With DFT-r2SCAN, we obtain for a Zn atom (bonded to 4 O; 3.97 Å from the defect) at interstitial H (charge -1; as a hydroxyl; nearest metals Zn at 2.5 Å, Ga at 2.6 Å, Ga at 2.6 Å, Zn at 2.7 Å and In at 3.0 Å) in amorphous InGaZnO4 (remark: not checked against measurements; a learned potential made the glass; it may ionize in a larger cell; metals trap two of the electrons, and in HSE06 such forms are almost never as stable as charge +1; includes a lasting rearrangement of the glass; without the cell's charged background, about 0.2 eV higher per unit of positive charge; with the core hole its sign may differ) an initial-state Zn 1s binding-energy shift (relative to its element's mean in the defect-free film) of 0.04 eV and an initial-state Zn 1s binding-energy shift (relative to the same atom without the defect) of 0.08 eV.